DFT results

Formula  System  Method  Result
isolated system of one neutral hydrogen atom and one neutral fluorine atom  lowest electronic state found, positive when F carries the partial positive charge  scalar-relativistic r2SCAN  electric dipole moment μ(r = 0.05 Å) -0.08 D; electric dipole moment μ(r = 0.07 Å) -0.16 D; electric dipole moment μ(r = 0.1 Å) -0.31 D; electric dipole moment μ(r = 0.125 Å) -0.44 D; electric dipole moment μ(r = 0.15 Å) -0.55 D; electric dipole moment μ(r = 0.2 Å) -0.74 D
gaseous [AgCl]2  -  PBE0-D3(BJ)  permanent electric dipole moment 0.02 D; energy of the highest-lying occupied molecular orbital -7.43 eV; computed HOMO-LUMO separation 4.94 eV; E_ZPE 5.9 kJ mol⁻¹; S°_298 356 J/(mol K); harmonic IR peak position of the most intense band 253 cm^-1
gaseous W(tBu)F5  name: (tert-butyl)pentafluorotungsten  ωB97M-V without VV10//ωB97X-D3(BJ)  net dipole moment 3.06 D
isolated system of one neutral argon atom and one neutral indium atom  lowest electronic state found, positive when In carries the partial positive charge  scalar-relativistic r2SCAN  electric dipole moment μ(r = 3.25 Å) -0.62 D
gaseous InMe2(nPr)  -  PBE0-D3(BJ)  permanent electric dipole moment 0.28 D; energy of the highest-lying occupied molecular orbital -6.61 eV; computed HOMO-LUMO separation 5.76 eV; E_ZPE 427.9 kJ mol⁻¹; S°_298 445 J/(mol K); harmonic IR peak position of the most intense band 733 cm^-1
gaseous Ir(hfac)3  from the crystal with space group P21/c, 4 formula units per primitive cell, hypothetical packing copied from the Cr analogue  rev-vdW-DF2  permanent electric dipole moment (μ) 0.04 D; average Ir–O bond length 2.009 Å
gaseous Mo(CH3O)(OH)Cl4  -  ωB97X-D3(BJ)  net dipole moment 2.38 D
gaseous CuH  name: copper monohydride  ωB97M-V without VV10//ωB97X-D3(BJ)  net dipole moment 2.87 D
gaseous SbH2(NHMe)  name: dihydrido(methylamido)antimony  ωB97M-V without VV10//ωB97X-D3(BJ)  net dipole moment 0.83 D
isolated system of one neutral hydrogen atom and one neutral strontium atom  lowest electronic state found, positive when Sr carries the partial positive charge  scalar-relativistic r2SCAN  electric dipole moment μ(r = 0.6 Å) 1.04 D; electric dipole moment μ(r = 0.7 Å) 1.35 D; electric dipole moment μ(r = 0.8 Å) 1.42 D; electric dipole moment μ(r = 0.9 Å) 0.67 D; electric dipole moment μ(r = 1 Å) 0.96 D; electric dipole moment μ(r = 1.1 Å) 1.10 D
gaseous Ni(C2H4)(CO)3  -  PBE0-D3(BJ)  permanent electric dipole moment 1.85 D; energy of the highest-lying occupied molecular orbital -7.04 eV; computed HOMO-LUMO separation 6.06 eV; E_ZPE 205.3 kJ mol⁻¹; S°_298 430 J/(mol K); harmonic IR peak position of the most intense band 2124 cm^-1
gaseous V(NtBu)H3  -  PBE0-D3(BJ)  permanent electric dipole moment 1.39 D; energy of the highest-lying occupied molecular orbital -8.15 eV; computed HOMO-LUMO separation 5.98 eV; E_ZPE 384.0 kJ mol⁻¹; S°_298 376 J/(mol K); harmonic IR peak position of the most intense band 1814 cm^-1
an isolated pair of neutral B and K atoms  lowest electronic state found, positive if the K end is positive  scalar-relativistic r2SCAN  electric dipole moment μ(r = 0.07 Å) 2.66 D; electric dipole moment μ(r = 0.1 Å) 2.64 D; electric dipole moment μ(r = 0.125 Å) 2.15 D; electric dipole moment μ(r = 0.15 Å) 1.99 D; electric dipole moment μ(r = 0.2 Å) 1.74 D; electric dipole moment μ(r = 0.25 Å) -5.08 D
gaseous Ru(C6H6)(tmm)  tmm: trimethylenemethane  PBE0-D3(BJ)  molecular dipole 2.10 D; highest occupied molecular orbital (HOMO) level -5.80 eV; computed HOMO/LUMO gap, ΔE(H-L) 5.52 eV; ZPVE 500.6 kJ mol⁻¹; absolute entropy at 298 K and standard pressure 390 J/(mol K)
gaseous InH3(NCMe)  NCMe: acetonitrile  PBE0-D3(BJ)  permanent electric dipole moment 7.29 D; energy of the highest-lying occupied molecular orbital -7.11 eV; computed HOMO-LUMO separation 6.37 eV; E_ZPE 168.7 kJ mol⁻¹; S°_298 363 J/(mol K); harmonic IR peak position of the most intense band 1773 cm^-1
gaseous In(dmap)3  dmap: 1-dimethylamino-2-propoxo  PBE0-D3(BJ)  permanent electric dipole moment 3.25 D; energy of the highest-lying occupied molecular orbital -6.14 eV; computed HOMO-LUMO separation 5.85 eV; E_ZPE 1359.7 kJ mol⁻¹; S°_298 741 J/(mol K); harmonic IR peak position of the most intense band 3002 cm^-1
isolated system of one neutral rubidium atom and one neutral tellurium atom  lowest electronic state found, positive when Te carries the partial positive charge  scalar-relativistic r2SCAN  electric dipole moment μ(r = 0.7 Å) -3.32 D; electric dipole moment μ(r = 0.8 Å) -3.05 D; electric dipole moment μ(r = 0.9 Å) -3.19 D; electric dipole moment μ(r = 1 Å) -3.48 D; electric dipole moment μ(r = 1.1 Å) -3.69 D; electric dipole moment μ(r = 1.2 Å) -3.71 D
gaseous HfH(CH3O)3  -  ωB97X-D3(BJ)  net dipole moment 2.86 D
isolated system of one neutral chlorine atom and one neutral osmium atom  lowest electronic state found, positive when Os carries the partial positive charge  scalar-relativistic r2SCAN  electric dipole moment μ(r = 0.7 Å) 0.16 D; electric dipole moment μ(r = 0.8 Å) 2.10 D; electric dipole moment μ(r = 0.9 Å) -1.37 D; electric dipole moment μ(r = 1 Å) -0.32 D; electric dipole moment μ(r = 1.1 Å) -0.53 D; electric dipole moment μ(r = 1.2 Å) 0.04 D
isolated system of one neutral lithium atom and one neutral yttrium atom  lowest electronic state found, positive when Y carries the partial positive charge  scalar-relativistic r2SCAN  electric dipole moment μ(r = 0.8 Å) 3.31 D; electric dipole moment μ(r = 0.9 Å) 3.47 D; electric dipole moment μ(r = 1 Å) 3.39 D; electric dipole moment μ(r = 1.1 Å) 3.14 D; electric dipole moment μ(r = 1.2 Å) 2.77 D; electric dipole moment μ(r = 1.3 Å) 2.31 D
gaseous TaMe5  -  PBE0-D3(BJ)  permanent electric dipole moment 1.35 D; energy of the highest-lying occupied molecular orbital -7.15 eV; computed HOMO-LUMO separation 5.72 eV; E_ZPE 458.5 kJ mol⁻¹; S°_298 448 J/(mol K); harmonic IR peak position of the most intense band 1196 cm^-1
gaseous AgCl(thf)  thf: tetrahydrofuran  PBE0-D3(BJ)  permanent electric dipole moment 10.26 D; energy of the highest-lying occupied molecular orbital -6.74 eV; computed HOMO-LUMO separation 5.78 eV; E_ZPE 314.0 kJ mol⁻¹; S°_298 403 J/(mol K); harmonic IR peak position of the most intense band 926 cm^-1
gaseous Se(CF3)  name: (trifluoromethyl)selenium  ωB97M-V without VV10//ωB97X-D3(BJ)  net dipole moment 1.27 D
gaseous MgC17H33NO3, the monomer of Mg2(thd)2(dmamp)2  from the crystal with space group P-1, 1 formula unit per primitive cell  rev-vdW-DF2  permanent electric dipole moment (μ) 4.81 D